First-principles data

According to r2SCAN on PBEsol geometries, randomly placed Ru atoms on Ti sites in TiSi2 (space group Fddd) (6.2 per 100 lattice sites, or 19% of the Ti sites) has a density of states at the Fermi level of 0.33 states/(eV atom). According to r2SCAN on PBEsol geometries, Pt randomly substituted for Mo in Mo (space group Im-3m) (12.0 per 100 lattice sites) has a density of states at the Fermi level of 0.69 states/(eV atom).